{"formula": "a-SiO₂ with an OH site density of 4.1 sites/nm²", "case": "reaction [C4H12NSi]* + Mo(C6H6)2 → [C4H12NSi]Mo(C6H6)* + C6H6 at a full inhibitor layer of bis(dimethylamino)dimethylsilane (bound by SiMe2(NMe2)2 + H* → SiC4H12N* + C2H7N; 2.1 per nm²), 1.45 nm² surface unit cell, gas-phase pressure of 10 Pa", "xc": "transition-state theory on r2SCAN+rVV10", "remark": "not checked against measurements; from a constrained structure, not a true saddle; one patch of a glass that a learned potential made; the slab has a lower form; with estimated vibrations", "Arrhenius activation energy of the reaction from the adsorbed state (250 °C) [eV]": 1.75, "log10 of the prefactor of the reaction from the adsorbed state in s⁻¹ (250 °C)": 12.0, "log10 of the rate constant of the reaction from the adsorbed state in s⁻¹ (250 °C)": -4.8}
{"formula": "amorphous Si3N4 with 4.3 NH2 and 4.3 NH per nm²", "case": "reaction [C5H7O2]* + MoO2Cl2 → Cl* + [C5H7O2]MoO2Cl at a full inhibitor layer of acetylacetone (enol) (bound by Hacac + NH2* → C5H7O2* + NH3; 3.4 per nm²), 1.16 nm² cell, gas at 10 Pa", "xc": "transition-state theory on HSE06-D3(BJ)//r2SCAN+rVV10", "remark": "not checked against measurements; a higher saddle may lie on the way; its edge-sharing tetrahedra may be unusually reactive; one patch of a glass that a learned potential made; the slab has a lower form; with estimated vibrations", "Arrhenius activation energy of the reaction from the adsorbed state (400 °C) [eV]": 3.62, "log10 of the rate constant of the reaction from the adsorbed state in s⁻¹ (400 °C)": -13.9, "log10 of the reverse rate constant in s⁻¹ (400 °C)": -6.4, "log10 of the reaction probability per collision (400 °C)": -24.8}